First-principles data

Compound & Space group & Method & Mean electron effective mass [m_e] \\
\hline
zircon-type ScVO₄ & I4₁/amd & r²SCAN+rVV10, without spin-orbit coupling, over all directions & 1.14 \\